Simulation summary

Task: estimate the r2SCAN-D4//rev-vdW-DF2 result for solid La(C12H22NO2)3 (C12H22NO2 has SMILES CCC(C=C([O-])C(C)(C)C)=NCCOC) (molecular crystal, space group P1̄, Z = 2 in the primitive cell, hypothetical structure based on the Nd analogue) (remark: the same calculation in rev-vdW-DF2 missed its lab check on differences between like compounds).
Answer: electronic energy change on sublimation (no vibrational terms) 161.1 kJ/mol, approximate solid-to-gas enthalpy change at 298 K (static energy change − 2RT) 156.2 kJ/mol and D4 dispersion correction to the static sublimation energy 121.4 kJ/mol

Task: estimate the PBE0-D4//rev-vdW-DF2 result for solid Tl(acac) (molecular crystal, space group Iba2, 4 formula units per primitive cell) (remark: the same calculation in rev-vdW-DF2 missed its lab check on differences between like compounds; the molecule's bonding changes as it leaves the crystal).
Answer: electronic energy change on sublimation (no vibrational terms) 113.3 kJ/mol, heat of sublimation at 298 K 108.4 kJ/mol and D4 dispersion correction to the static sublimation energy 93.5 kJ/mol

Task: estimate the PBE0-D4//rev-vdW-DF2 result for solid Gd(C13H23)3 (C13H23 has SMILES C=C(C=C([CH2-])C(C)(C)C)C(C)(C)C) (molecular crystal, space group P1̄, Z = 2 in the primitive cell, hypothetical structure based on the Nd analogue) (remark: the same calculation in rev-vdW-DF2 missed its lab check on differences between like compounds).
Answer: electronic energy change on sublimation (no vibrational terms) 136.4 kJ/mol, approximate solid-to-gas enthalpy change at 298 K (static energy change − 2RT) 131.5 kJ/mol and D4 dispersion correction to the static sublimation energy 167.6 kJ/mol

Q: What does r2SCAN+rVV10//rev-vdW-DF2 give for solid Ti(C15H39N4Si3)(NHtBu) (C15H39N4Si3 has SMILES C[Si](C)(C)[N-]CCN(CC[N-][Si](C)(C)C)CC[N-][Si](C)(C)C) (molecular crystal, space group Cc, 2 formula units per primitive cell, hypothetical packing copied from the Zr analogue, an ordered model of a disordered crystal) (remark: the same calculation in rev-vdW-DF2 missed its lab check on differences between like compounds)?
A: The electronic energy change on sublimation (no vibrational terms) is 138.1 kJ/mol and the heat of sublimation at 298 K is 135.5 kJ/mol.